First-principles data

| formula | space group | case | method | remark | result |
|---|---|---|---|---|---|
| amorphous Ga-Zn oxide (Ga:Zn = 1:5) | - | O atom (bonded to 1 Ga and 2 Zn; 3.26 Å from the defect) at an O vacancy (charge +2; the missing O was bonded to 1 Ga and 3 Zn; nearest metals Ga at 2.0 Å, Zn at 2.1 Å, Zn at 2.6 Å, Zn at 2.7 Å and Ga at 3.2 Å) | HSE06 on r2SCAN geometries | such values missed their lab check; a learned potential made the glass | ¹⁷O quadrupole coupling C_Q (eQV_zz/h) 6.19 MHz |
| bare Pt(111) | - | Cl atom (in Cl2Si; bonded to Si; one of 2 alike) of reacted Si2Cl6 (split into Cl3Si (on Pt), Cl2Si (on Pt) and Cl (on Pt)), coverage 0.94 per nm² | RPBE ΔSCF on r2SCAN+rVV10 geometries | its lab check passed, but had no case like this; other products may be lower | Cl 2p3/2 core-level binding energy relative to EF (calibrated against one experimental peak) 198.71 eV |
| α-cristobalite SiO2(101) with 4.9 single silanols per nm² | - | reaction Zr-O-H* + SiH3(NiPr2) → Zr-O-SiH3* + HNiPr2 (next cycle's ligand exchange; following O-H* + ZrCl4 → O-ZrCl3* + HCl and then O-ZrCl3* + H2O → O-ZrCl2(OH)* + HCl and then O-ZrCl2(OH)* + H2O → O-ZrCl(OH)2* + HCl and then O-ZrCl(OH)2* + H2O → O-Zr(OH)3* + HCl; the grafted Zr is bonded to one O and one OH of the surface), 1.63 nm² cell | HSE06-D3(BJ)//r2SCAN+rVV10 | r2SCAN+rVV10 missed its lab check on barriers; a higher saddle may lie on the way | reaction barrier measured from an intermediate 0.34 eV; energy of the transition state with respect to the infinitely separated reactants -0.89 eV |
| HfO2(-111) (monoclinic, hydroxylated, 2.3 terminal OH nm⁻² + 2.3 bridging OH nm⁻²) | - | Hf atom (bonded to 10 C and 2 Cl, and to O of the surface) of intact adsorbed HfCp2Cl2, areal coverage of 0.76 per square nanometer | PBEsol ΔSCF on r2SCAN+rVV10 geometries | not checked against measurements; less sure for a transition metal in a compound | core-level Hf 4f7/2 binding-energy shift (relative to Hf bonded to 2 Cl and 10 C in gaseous HfCp2Cl2) -0.64 eV |
| isolated Ag adatom at the A step of stepped Ti(0001) (square microfacet) | - | - | transition-state theory on PBEsol | the same calculation in r2SCAN+rVV10 missed its lab check on barriers | per-path rate constant for hopping along the foot of the step at 25 °C 3.2e+08 s⁻¹; per-path rate constant for hopping along the foot of the step at 100 °C 1.9e+09 s⁻¹; per-path rate constant for hopping along the foot of the step at 250 °C 1.4e+10 s⁻¹; per-path rate constant for hopping along the foot of the step at 400 °C 4.1e+10 s⁻¹ |
| SiH2I2 adsorbed on Si-terminated PtSi(011) (axes b < a < c) precovered with 4.4 PF3 per nm² | - | periodic surface cell of 1.58 square nanometres | rev-vdW-DF2 | the layer has a lower arrangement that the search missed; the search may have missed a lower arrangement of the layer | longest intra-adsorbate I-Si bond length 2.46 Å; longest intra-adsorbate Si-H bond length 1.50 Å |
| an adlayer of SiCl on Si/Ti-terminated Ti5Si3(0001) | - | 1.44 nm² cell | r2SCAN+rVV10//rev-vdW-DF2 | not checked against measurements; run without spin, with rev-vdW-DF2's change with spin added | coverage-dependent average formation energy per adsorbate, θ = 8.3 nm⁻², relative to SiH4, HCl and H2 in the gas phase -1.37 eV; coverage-dependent average formation energy per adsorbate, θ = 10.4 nm⁻², relative to SiH4, HCl and H2 in the gas phase -1.20 eV |
| [Co(C6H12NO4)(H2O)2]+ in water | - | distorted octahedral, quartet, ligand bound by 2 alcohol OH, 1 amine N and 1 carboxyl O, protonated at coordinated alcohol O ×2; ligand, in any protonation state: bicinate | B3LYP-D4/C-PCM with no outer waters | - | max. harmonic vib. freq. 3832 1/cm |
| NO on EtCp-precovered Mo(110) (2.3 EtCp/nm²) | - | periodic surface cell of 1.75 square nanometres | rev-vdW-DF2 | - | adsorbate net charge from Bader charge analysis -1.33 e; change in work function due to adsorption 0.05 eV; upper end of the adsorbate's harmonic vibrational spectrum 906 1/cm |
| (100) germanium substrate, originally bare with buckled dimers in a p(2×2) pattern, that has taken up 1.6 × 10¹⁴ HF/cm² | - | recoil ejection of F from the surface, 5.227 eV F recoil perpendicular to and away from the surface, outermost site, 1 F–Ge surface bond, cell area 1.28 nm², 0 K, one run | r2SCAN molecular dynamics | - | restoring force F acting on the recoiling F atom at 7.75 fs 3.08 eV/Å; restoring force F acting on the recoiling F atom at 16.65 fs 2.29 eV/Å; restoring force F acting on the recoiling F atom at 27.15 fs 1.28 eV/Å; restoring force F acting on the recoiling F atom at 40.65 fs 0.65 eV/Å; restoring force F acting on the recoiling F atom at 55.65 fs 0.38 eV/Å |
| orthorhombic NiGe | Pnma | MnP-type, b < a < c, (010)[001] shear, all other stress components relaxed | RPBE | not checked against measurements | critical engineering shear strain at the stress peak 10.5 % |
| H2O on the Al-terminated (100) surface of NiAl | - | - | r2SCAN+rVV10//rev-vdW-DF2 | the same calculation in rev-vdW-DF2 missed its lab check on binding energies | adsorption free energy in the harmonic approximation at 200 °C and 10 Pa 0.09 eV; adsorption free energy in the harmonic approximation at 300 °C and 10 Pa 0.31 eV; adsorption free energy in the harmonic approximation at 400 °C and 10 Pa 0.52 eV |
| amorphous In-Ga-O with In:Ga = 1:1 | - | Ga atom (bonded to 5 O; 2.51 Å from the defect) at interstitial H (charge +1; as a hydroxyl; nearest metals Ga at 2.4 Å, Ga at 2.5 Å, Ga at 2.5 Å, Ga at 2.6 Å and In at 3.2 Å) | r2SCAN | not checked against measurements; a learned potential made the glass; without the cell's charged background, about 0.2 eV higher per unit of positive charge; with the core hole its sign may differ | Ga 1s binding energy shift in the initial-state approximation, relative to the Ga mean in the pristine film 0.13 eV; initial-state gallium 1s core-electron binding energy minus that of the same atom without the defect 0.15 eV |
| amorphous mixed oxide of indium, gallium and zinc in the atomic proportions 3:2:1 | - | O atom (bonded to 3 In; 3.17 Å from the defect) at an O vacancy holding one H (charge +1; as H on metal; the missing O was bonded to 3 In and 1 Ga; nearest metals In at 2.1 Å, In at 2.3 Å, In at 2.3 Å, Ga at 2.4 Å and Ga at 3.7 Å) | r2SCAN | not checked against measurements; a learned potential made the glass; without the cell's charged background, about 0.2 eV higher per unit of positive charge; with the core hole its sign may differ | O 1s binding energy shift in the initial-state approximation, relative to the O mean in the pristine film -1.15 eV; initial-state oxygen 1s core-electron binding energy minus that of the same atom without the defect 0.01 eV |
| freestanding (001)-oriented Hf0.5Zr0.5O2 thin film 6 cation layers thick, cut from the ferroelectric orthorhombic Pca2_1 phase | - | [001] polar axis, layer-by-layer Hf/Zr ordering, HF adsorption on both faces (1 per face per 26 Å²), faces assigned by as-cut polarity | r2SCAN+rVV10 | not checked against measurements; the film left that phase as it relaxed, and what it became depends on the search | ⟨M–F⟩ bond length of 2-coordinated F at the negative polar (P⁻) termination 2.12 Å; mean net atomic charge from Bader analysis for fluorine bonded to 2 cations on the face at the negative end of the polarisation -0.76 e; ⟨M–O⟩ bond length of 3-coordinated O at the negative polar (P⁻) termination 2.10 Å; mean net atomic charge from Bader analysis for oxygen bonded to 3 cations on the face at the negative end of the polarisation -1.32 e |
| monolayer α-In2Se3-type Ga2Se2Te whose planes run Se, Ga, Se, Ga, Te from the bottom | - | top-tetrahedral reversed form strained to the lattice of the bottom-tetrahedral polar form | PBEsol with spin-orbit coupling | not checked against measurements | valence band maximum at the Γ point with respect to the top-surface vacuum level -4.545 eV; conduction band minimum (CBM) relative to the top-side vacuum level, at 0.92 of the way from Γ to M -3.630 eV |
| tetragonal HfSiO4 | I41/amd | N_{O} | DD-RSH-CAM | this method missed its lab check on levels | ZPL energy for electron capture by the 0 charge state 5.09 eV; lattice relaxation energy for electron capture by the 0 charge state 1.36 eV; ⟨ħω⟩ (e⁻ capture, initial q = 0) 72 meV; lower bound on the HR factor for electron capture at charge 0 18.9; classical energy barrier to non-radiative electron capture by the defect in charge state 0 2.54 eV; PL peak position for radiative electron capture by the 0 charge state 3.72 eV |
| amorphous In-Ga-O with In:Ga = 1:5 | - | O atom (bonded to 1 In and 3 Ga; to 3 Ga without the defect; 2.74 Å from the defect) at interstitial H (charge -1; as H on metal; nearest metals Ga at 1.5 Å, Ga at 2.7 Å, Ga at 2.8 Å, Ga at 2.9 Å and Ga at 3.1 Å) | r2SCAN | not checked against measurements; a learned potential made the glass; usually not the lowest form at this charge; without the cell's charged background, about 0.2 eV higher per unit of positive charge; with the core hole its sign may differ | O 1s binding energy shift in the initial-state approximation, relative to the O mean in the pristine film 0.28 eV; initial-state oxygen 1s core-electron binding energy minus that of the same atom without the defect -0.02 eV |
| 5-coordinate surface site on α-AlF3(01-12) | - | reaction Al(tfac)2* + F* + Htfac(g) → Al(tfac)3* + HF(g) (tfac = trifluoroacetylacetonate) at a top Al atom (originally bonded to 5 F), in-plane supercell area: 1.92 nm2 | rev-vdW-DF2//r2SCAN+rVV10 | not checked against measurements; a state may be metastable; crowded by its periodic images | reaction energy of the ligand's uptake 1.25 eV |
| pre-reaction complex of the gas-phase oxidative addition PtCl2(CO) + SiHCl3 → PtH(SiCl3)Cl2(CO) | - | singlet spin state | ωB97X-D3(BJ) | - | Si-H bond length (bond that breaks during the reaction) 1.46 Å; Mayer bond order of the reaction's scissile Si–H bond 0.95; Pt–Si distance (bond formed in the reaction) 3.57 Å; MBO of the Pt–Si bond that forms in the reaction 0.00; Pt–H distance (bond formed in the reaction) 4.05 Å; MBO of the Pt–H bond that forms in the reaction 0.00 |
| amorphous Ga2O3 | - | O atom (bonded to 3 Ga; 2.23 Å from the defect) at interstitial H (charge -1; as H on metal; nearest metals Ga at 1.7 Å, Ga at 1.8 Å, Ga at 2.6 Å, Ga at 2.9 Å and Ga at 3.2 Å) | HSE06 on r2SCAN geometries | such values missed their lab check; a learned potential made the glass; usually not the lowest form at this charge | ¹⁷O quadrupole coupling C_Q (eQV_zz/h) 5.25 MHz |
| pristine bixbyite-type In2O3(111) | - | F atom (in F5Mo; bonded to Mo, and to In of the surface; F-Mo 1.93 Å, F-surface In 2.30 Å; one of 2 alike) of reacted MoF6 (split into F5MoO (with O from the slab, on In) and F (on In)), areal coverage of 0.56 per square nanometer | HSE06 ΔSCF on r2SCAN+rVV10 geometries | its lab check passed, but had no case like this; other products may be lower; less sure, as electrons probably drifted into a level that the hole pulls down | F 1s BE (vs. E_vac of the adsorbate-free surface, one-point calibration to experiment) 691.17 eV |
| encounter complex for gas-phase conversion of RhCl3 and BBr3 into RhBrCl2 and BBr2Cl by ligand exchange | - | singlet spin state | r2SCAN-D4//ωB97X-D3(BJ) | not checked against measurements; a ground state's spin is unsure | ΔH_298 with respect to the isolated reactants -65.8 kJ/mol |
| Ag impurity at the fcc Rh Σ9 (114)[1-10] symmetric tilt GB | - | 0.82 solute atoms/nm² | r2SCAN | this method missed its lab check | segregation energy at the most favorable segregation site, referenced to the lowest-energy bulk Rh site (negative means segregation is favorable) -0.80 eV |
| the reaction RuCp2* → Ru(Cp)* + (Cp)* on Al-terminated RuAl(100) precovered with 2.5 (Cp) per nm² | - | 1.61 nm² cell | rev-vdW-DF2 | this method missed its lab check on clean surfaces' barriers; only an estimate, as no saddle converged | reaction barrier measured from the adsorbed reactant 2.86 eV; transition-state energy referenced to the vapor-phase reactant 2.22 eV |
| cubic TiN | Fm-3m | Hf_{Ti}, Δμi ≤ 0 and vacancy E_f ≥ 0 as the only bounds on the rich limits, no limits from other compounds | optB86b-vdW on r2SCAN geometries | not checked against measurements | heat of solution of bulk hafnium at the Ti-rich limit -0.55 eV; heat of solution of bulk hafnium at the N-rich limit -3.06 eV |
| diamond (C) | - | (S_{C}–S_{C}) defect complex, charge -1, Cs symmetry, atom: the defect's S, with 6 C and 1 S as neighbours | HSE06 at r2SCAN's lattice | - | ωE (stiffest axis, all other atoms clamped) 790 1/cm |
| bulk LaCl3 | P63/m | etch reaction LaCl3(s) + 2 PEt3(g) → LaCl3(PEt3)2(g) | ωB97M-V//r2SCAN+rVV10 | only r2SCAN+rVV10 has a lab check's verdict | overall reaction energy per removed atom 1.40 eV |
| wurtzite GaN | P63mc | Au on Ga's site, charge +1, spin 3/2, about C3v symmetry, nucleus: N with 3 Ga at 1.95 to 1.96 Å and 1 Au at 2.12 Å, 2.12 Å from the atom with the most spin, mean of 4 alike | PBEsol on HSE06 geometries | - | ¹⁴N isotropic hyperfine coupling constant 6.22 MHz; ¹⁴N anisotropic hyperfine constant b (A∥ = a + 2b) 4.30 MHz; CQ(¹⁴N) 1.98 MHz; Voronoi spin population of the atom 0.386 electrons |
| bare WC(0001), ending in W | - | ordered monolayer of the phosphonic acid C4H11O3P (R-PO(OH)2 → RPO3H* + ½ H2, R = butyl), 4.55 molecules/nm², 1 per cell | r2SCAN+rVV10 on rev-vdW-DF2 geometries | this kind of calculation missed its lab check; such changes were mostly too negative | ΔΦ -3.08 eV |
| hydroxylated α-Al2O3(0001), with 15.3 bridging OH per nm² | - | band of the O-H stretch of OH bonded to two Al (the higher in wavenumber of 2 such; 3 modes per cell) at the reacting site before the step O-H* + Si(nPr)Cl3 → O-Si(nPr)Cl2* + HCl, 1.4 nm² cell | rev-vdW-DF2 | - | d_avg of the bonds involved in the stretching mode 0.968 Å |
| P_Si substitutional defect at the (101) twin boundary in C54-type TiSi2 | - | 1 solute atom per 0.80 nm², axes chosen with a < b < c | RPBE | not checked against measurements | effect of solute on work of separation, per solute atom, Rice-Wang (positive = cohesion-enhancing, negative = embrittling), ground-state solute site on either fracture surface -0.66 eV |